Simulation summary

low-density a-InGaZnO4 (ρ = 5.53 g/cm³), O atom (bonded to 2 In, 1 Ga and 1 Zn; 3.49 Å from the defect) at an O vacancy holding one H (charge +1; as H on metal; the missing O was bonded to 3 In and 1 Ga; nearest metals Ga at 1.9 Å, In at 2.2 Å, In at 2.4 Å, In at 2.6 Å and Zn at 3.3 Å) / r2SCAN (remark: such values missed their lab check; a learned potential made the glass; includes a lasting rearrangement of the glass) / ¹⁷O C_Q: 1.95 MHz / EFG asymmetry parameter η: 0.82